First-principles data

1. Si(100) 2×1 with both atoms of every dimer bearing one F, etch step (*Si)GeF3 + HF(g) → *SiH + GeF4(g) (HF breaking the last Ge-Si back bond; once the site has reacted with 2 F2; Ge in place of the reacting Si atom), 1.18 nm² surface cell: transition-state theory on rev-vdW-DF2//r2SCAN+rVV10 (remark: r2SCAN+rVV10 missed its lab check on barriers) log10 of the reaction rate per free site (s⁻¹) from the gas at 1 Torr and 25 °C -24.4, log10 of the reaction rate per free site (s⁻¹) from the gas at 1 Torr and 250 °C -12.7, log10 of the reaction rate per free site (s⁻¹) from the gas at 1 Torr and 600 °C -6.4, base-10 logarithm of the forward rate constant in s⁻¹ at 25 °C, with the adsorbed state as the initial state -19.0, base-10 logarithm of the forward rate constant in s⁻¹ at 250 °C, with the adsorbed state as the initial state -5.5, base-10 logarithm of the forward rate constant in s⁻¹ at 600 °C, with the adsorbed state as the initial state 1.7
2. α-cristobalite SiO2(101) with 4.9 single silanols per nm², reaction O-Si(nPr)(OMe)2* + H2O → O-Si(nPr)(OH)(OMe)* + MeOH (co-reactant's ligand exchange; following O-H* + Si(nPr)(OMe)3 → O-Si(nPr)(OMe)2* + MeOH; the grafted Si is bonded to one O of the surface), 1.63 nm² cell: transition-state theory on r2SCAN+rVV10 (remark: this method missed its lab check on barriers; a higher saddle may lie on the way) log10 of the reaction rate per free site in s⁻¹ from the gas at 1 Torr and 100 °C -6.3, log10 of the reaction rate per free site in s⁻¹ from the gas at 1 Torr and 200 °C -4.8, log10 of the reaction rate per free site in s⁻¹ from the gas at 1 Torr and 300 °C -3.9, log10 of the reaction rate per free site in s⁻¹ from the gas at 1 Torr and 400 °C -3.3, base-10 logarithm of the rate constant (s⁻¹) at 100 °C, with the adsorbed state as the initial state -4.2, base-10 logarithm of the rate constant (s⁻¹) at 200 °C, with the adsorbed state as the initial state -0.9